Calculated properties

| Formula | Symmetry | System | Theory | Average volume per atom [Å³ per atom] |
|---|---|---|---|---|
| Pd2CuAl3 | P-3m1 | - | rSCAN | 13.8 |
| MgCd2HgTe4 | P3m1, No. 156 | - | DFT-PBEsol | 34.1 |
| Ag3BiSe4 | C2/m, No. 12 | - | HSEsol | 22.4 |
| InGa5P3Sb3 | P3m1, No. 156 | at 1 GPa | PET-MAD-S 1.6+D3(BJ) (machine-learned potential) | 24.5 |